Calculated properties

Crystal  System  Method  Remark  Result
zinc blende SiGe  point defect Ta_Si, an ordered alloy, net spin 1 μB at charge 0 and 2 μB at charge -1  DD-r2SCAN  such values missed their lab check  lattice relaxation energy in charge state 0, starting from the relaxed structure of charge state -1 0.03 eV; Huang–Rhys factor S for relaxation in charge state 0 from the geometry of charge state -1 1.5; effective phonon energy at charge 0, 0/-1 configuration coordinate 20 meV; lattice relaxation energy in charge state -1, starting from the relaxed structure of charge state 0 0.03 eV; Huang–Rhys factor S for relaxation in charge state -1 from the geometry of charge state 0 1.5; effective phonon energy at charge -1, 0/-1 configuration coordinate 20 meV
gaseous ReI3  name: rhenium triiodide  ωB97M-V//ωB97X-D3(BJ)  -  I 5p character of the orbital vacated on vertical ionization 52 %; Re 5d character of the orbital vacated on vertical ionization 44 %; r_rms of the orbital vacated on vertical ionisation 2.3 angstrom